Task: estimate the RPBE result for Co at the Σ3 [1$\bar{1}$0] symmetric tilt grain boundary with (111) boundary plane in bcc W (with 1.44 solute atoms per square nanometre) (remark: the same calculation in r2SCAN missed its lab check).
Answer: ΔE$_{seg}$ of the lowest-energy segregation site vs. the most stable bulk W site (negative = favourable) -1.65 eV